When interstitial H near the interface of SiO2 on Si(001) (model 2) (7.3 Å into the Si from interface 1, bonded to 2 Si at charge +1, bonded to 1 Si at charge -1) is calculated with DFT (r2SCAN) (remark: one site in one model; a metastable level in HSE06; its depth differs with its charge; the same calculation in HSE06 missed its lab check), the Et − Ev (0/-1), Si is 0.51 eV.